Q: What does MACE-MPA-0 (machine-learned potential) give for SnHgSe$_{2}$ (No. 166)?
A: The E$_{form}$ is -0.27 eV per atom.

Q: What does DFT-LDA give for alpha-Ga2O3 (R-3c) (remark: doubtful: it includes the strain energy of another functional's geometry)?
A: The E$_{form}$ is -2.20 eV per atom.
Measurements on Ga2O3 (C2/m) find a formation enthalpy of -256 kcal/mol, or -2.22 eV/atom.

Task: estimate the DFT (PBE) result for TiSiC$_{2}$ (No. 186).
Answer: E$_{form}$ -0.14 eV per atom

Q: What does SevenNet-l3i5+D3(BJ) (machine-learned potential) give for RbNaO (No. 129)?
A: The E$_{form}$ is -0.92 eV per atom.

Q: What does DFT (PBE) give for ZrSiO$_{4}$ (No. 166)?
A: The E$_{form}$ is -2.36 eV per atom.
Experiment gives ZrSiO4 (zircon, I41/amd) a formation enthalpy of -2033.4 kJ/mol (298 K).

Q: What does DFT (PBEsol) give for InSc$_{5}$GaN$_{7}$ (No. 8)?
A: The E$_{form}$ is -1.46 eV per atom.

Task: estimate the AM05 result for Ta2NbC3 (I4/mmm) (remark: doubtful: it includes the strain energy of another functional's geometry).
Answer: E$_{form}$ -0.70 eV per atom

Q: What does SevenNet-0+D3(BJ) (machine-learned potential) give for InAsO4 (P3121)?
A: The E$_{form}$ is -1.39 eV per atom.
When InAsO4 (phase not stated) is measured, the formation enthalpy is -233.8 kcal/mol (298 K).

Task: estimate the DFT-LDA result for PdCo3 (Cmmm) (remark: doubtful: it includes the strain energy of another functional's geometry).
Answer: E$_{form}$ 0.14 eV per atom

Task: estimate the DFT (PBE) result for TiTaNbO$_{6}$ (No. 12) (remark: doubtful: it includes the strain energy of another functional's geometry).
Answer: E$_{form}$ -2.77 eV per atom

Task: estimate the rev-vdW-DF2 result for TaSi3C2Ge2 (P3m1).
Answer: E$_{form}$ 0.15 eV per atom

Q: What does DFT-LDA give for NbSnS$_{4}$ (No. 187)?
A: The E$_{form}$ is -0.72 eV per atom.